crystal; case; theory; remark; segregation energy from a substitutional site in bulk WSi2 (negative if bound) [eV]
Si substitution for W at the (114)[1-10] symmetric tilt GB in C11b-type WSi₂; substituting on the most compressed W site, one antisite atom per 0.82 nm²; r2SCAN; not checked against measurements; -1.09